Formula & Symmetry & System & Theory & Remark & Result \\
\hline
Ta$_{4}$N$_{5}$ & I4/m & Li interstitial migration & r2SCAN & - & QTAIM (Bader) net atomic charge of Li at the saddle point 0.86 e; local magnetic moment on Li in the transition state 0 μ_B; transition-state relaxation volume 11.2 Å³; shortest Li–N separation in the transition-state geometry 1.90 angstrom \\
an extra Li atom in amorphous TeO2 & - & charge +1, mean over cells & r2SCAN & a learned potential made the glass & Bader charge of Li at the start of migration 0.90 e; total magnetic moment in the initial state of migration 0.0 μ_B; d$_{min}$(Li–X), X = any atom, migration initial state 1.85 angstrom; strain energy of the glass in the initial state of migration 0.78 eV \\
one Li adatom on free-standing monolayer 1H-MoS$_{2}$ with two S vacancies, one per face at the closest possible separation, under 6% biaxial tensile strain & - & where it lands & r2SCAN+rVV10 & - & net Bader charge of Li 0.91 e; Li magnetic moment (Hirshfeld) 0.01 μ_B; N↑ − N↓ 1 μ_B; minimum Li–S distance 2.49 angstrom; minimum Li–Mo distance 3.04 angstrom \\
MoC & P-6m2 & Li migration by the interstitial mechanism & r2SCAN & - & QTAIM (Bader) net atomic charge of Li at the saddle point 0.75 e; local magnetic moment on Li in the transition state 0 μ_B; transition-state relaxation volume 8.2 Å³; shortest Li–C separation in the transition-state geometry 1.84 angstrom; shortest Li–Mo separation in the transition-state geometry 2.21 angstrom \\
TiSi & Pnma & Li on Si's site & r2SCAN & - & Li Bader charge 0.78 e; local magnetic moment on Li 0 μ_B; relaxation volume 2.0 Å³; minimum Li-Si distance 2.33 angstrom; minimum Li-Ti distance 2.62 angstrom \\
one Li atom on free-standing pristine monolayer 1H-WSe2, at 2% biaxial tension & - & where it lands & r2SCAN+rVV10 & - & net Bader charge of Li 0.90 e; minimum Li–Se distance 2.49 angstrom; minimum Li–W distance 3.10 angstrom \\